Computed values

gold (Au) (space group Fm$\bar{3}$m, cubic), F$_{\mathrm{i}}$ migration, in 1 bar HF + 1 bar H$_{2}$, dilute limit assumed, compound phases excluded
functional: RPBE + harmonic transition-state theory on rescaled r2SCAN geometries and vibrations
remark: not checked against measurements
log10 of the permeability in atoms/(m s) (100 °C): -24.9
log10 of the permeability in atoms/(m s) (400 °C): -5.8
log10 of the permeability in atoms/(m s) (800 °C): 3.2

rhodium aluminide (RhAl) (space group Pm$\bar{3}$m, cubic), P$_{\mathrm{i}}$ migration, exposed to P2 at 1 bar, extrapolated from infinite dilution, ignoring compound formation
functional: r2SCAN+rVV10 + harmonic transition-state theory on rescaled r2SCAN geometries and vibrations
remark: not checked against measurements; the small cell strains the interstitial, raising its energy; the small cell strains the saddle, raising its energy
log10 of the permeability in atoms/(m s) (100 °C): -56.2
log10 of the permeability in atoms/(m s) (400 °C): -23.2
log10 of the permeability in atoms/(m s) (800 °C): -7.9